Simulation summary

compound & symmetry & case & functional & ħω_min of the three He normal modes (frozen host) [meV] & He LVM energy (middle of 3 modes, fixed host) [meV] & highest vibrational mode energy ħω of He (host atoms fixed) [meV] \\
\hline
IrO2 & P4_2/mnm & interstitial He atom, most stable site, He next to 6 O and 2 Ir & r2SCAN & 30 & 66 & 127 \\
TiSi & Pnma & helium trapped by the titanium vacancy, He next to 7 Si and 6 Ti & r2SCAN & 58 & 58 & 67 \\
NbAl3 & I4/mmm & helium trapped by the aluminum vacancy, the lowest of the inequivalent Al sites, He next to 4 Nb and 8 Al & r2SCAN & 40 & 40 & 50 \\
TiAl3 & I4/mmm & He trapped at a vacancy of Al, the lowest of the inequivalent Al sites, He next to 4 Ti and 8 Al & r2SCAN & 33 & 33 & 52 \\